At the DFT (PBEsol) level, Sb<sub>S</sub> (next to 1 Mg and 3 Zn) in orthorhombic Zn<sub>2</sub>MgS<sub>3</sub> (space group Pmn2<sub>1</sub>, No. 31) (1 in 12) (remark: doubtful) shows a total spin magnetic moment of the cell of 0.333 μ_B and a largest atomic spin magnetic moment of 0.076 μ_B.